First-principles data

Task: estimate the PET-OMAD-S (machine-learned potential) result for Au2Cu3Al2 in C2/m.
Answer: lowest Γ-point phonon frequency excluding acoustic modes (imaginary reported as negative) 74.45 1/cm